At the DFT (PBE) level, Al2GaAsSb2 (space group Pm) (strained +2.25% in shear between [010] and [100]) shows a mean distance to the closest neighbouring atom of 2.576 Å, a distance from arsenic to the closest atom in its first coordination shell of 2.492 Å and a longest As bond length in the first coordination shell of 2.591 Å. At the DFT (PBEsol) level, Pb6O (space group P-31c) (-3% biaxial strain parallel to (0001), zero out-of-plane strain) shows a mean distance to the closest neighbouring atom of 2.504 Å, a distance from oxygen to the closest atom in its first coordination shell of 2.504 Å and a longest O bond length in the first coordination shell of 2.504 Å. According to DFT (PBEsol), Ba3Y2S6 (space group I4/mmm) (+3.38% shear strain between [100] and [001]) has a mean distance to the closest neighbouring atom of 2.708 Å, a distance from sulfur to the closest atom in its first coordination shell of 2.509 Å and a longest S bond length in the first coordination shell of 2.620 Å. At the DFT (PBE) level, Sn2GeSeTe2 (space group P3m1) (+4.5% shear strain between [1-100] and [0001]) shows a mean distance to the closest neighbouring atom of 2.910 Å, a distance from tin to the closest atom in its first coordination shell of 2.858 Å and a longest Sn bond length in the first coordination shell of 3.491 Å. At the r2SCAN meta-GGA level, Ca4GeN4 (space group P21/c) (+3% biaxial strain in the (010) plane, other dimensions held) shows a mean distance to the closest neighbouring atom of 2.135 Å, a distance from nitrogen to the closest atom in its first coordination shell of 1.900 Å and a longest N bond length in the first coordination shell of 1.958 Å. According to PBE+D3(BJ), TiCl3 (space group P-31m) (with the lattice vectors of ZrCl3) has a mean distance to the closest neighbouring atom of 2.423 Å and an average Ti-site bond length (6 nearest neighbors) of 2.423 Å. According to DFT (PBEsol), TaTiC2 (space group R-3m) (strained +3.6% in shear between [11-20] and [0001]) has a mean distance to the closest neighbouring atom of 2.146 Å, a distance from titanium to the closest atom in its first coordination shell of 2.137 Å and a longest Ti bond length in the first coordination shell of 2.212 Å. At the DFT (PBEsol) level, GaSc3O6 (space group R3) (with the lattice vectors of In3GaO6) shows a mean distance to the closest neighbouring atom of 2.057 Å and an average Sc-site bond length (6 nearest neighbors) of 2.165 Å. At the DFT (PBEsol) level, CoFeB (space group Fmmm) (strained +1.5% in shear between [010] and [100]) shows a mean distance to the closest neighbouring atom of 2.100 Å, a distance from iron to the closest atom in its first coordination shell of 2.138 Å and a longest Fe bond length in the first coordination shell of 2.656 Å. At the DFT (PBEsol) level, CaTiCl5 (space group C2/c) (+1.5% uniaxial strain along [001], other dimensions held) shows a mean distance to the closest neighbouring atom of 2.429 Å, a distance from titanium to the closest atom in its first coordination shell of 2.337 Å and a longest Ti bond length in the first coordination shell of 2.442 Å. According to DFT (PBEsol), GeSi7 (space group R3m) (uniaxial ε_[0001] = +3%, ε_⊥ = 0) has a mean distance to the closest neighbouring atom of 2.380 Å, a distance from silicon to the closest atom in its first coordination shell of 2.375 Å and a longest Si bond length in the first coordination shell of 2.451 Å. At the r2SCAN meta-GGA level, Ti2CaBaO6 (space group Amm2) (-1.5% biaxial strain parallel to (001), zero out-of-plane strain) shows a mean distance to the closest neighbouring atom of 2.037 Å, a distance from barium to the closest atom in its first coordination shell of 2.748 Å and a longest Ba bond length in the first coordination shell of 2.861 Å. At the DFT (PBE) level, Ni6Y3Si2 (space group Im-3m) (uniaxial ε_[111] = +2.4%, ε_⊥ = 0) shows a mean distance to the closest neighbouring atom of 2.528 Å, a distance from silicon to the closest atom in its first coordination shell of 2.405 Å and a longest Si bond length in the first coordination shell of 2.446 Å. According to DFT-LDA, CuAu-ordered GaAlAs2 (space group P-4m2) (uniaxial ε_[100] = +1%, ε_⊥ = 0) has a mean distance to the closest neighbouring atom of 2.435 Å, a distance from arsenic to the closest atom in its first coordination shell of 2.435 Å and a longest As bond length in the first coordination shell of 2.442 Å. At the DFT (PBEsol) level, Hf2SrPbO6 (space group P4/mmm) (with the lattice vectors of BaSrHf2O6) shows a mean distance to the closest neighbouring atom of 2.227 Å and an average Pb-site bond length (12 nearest neighbors) of 2.935 Å. According to DFT (PBEsol), Sn2Ni2CuAg3 (space group Pm) (strained +6.75% in shear between [100] and [010]) has a mean distance to the closest neighbouring atom of 2.672 Å, a distance from copper to the closest atom in its first coordination shell of 2.642 Å and a longest Cu bond length in the first coordination shell of 3.017 Å.